Computed values

Compound & Method & Result \\
\hline
P-4m2 InGaAs2(100) [zincblende (110)] on I-42d SiO2(100) & r2SCAN+rVV10 & smallest cross-interface atomic separation 1.86 Å \\
Ca(111)/α-cristobalite-type SiO$_{2}$(001) interface & r2SCAN+rVV10 with HSE06 band edges & barrier height Φ$_{Bn}$ 1.71 eV \\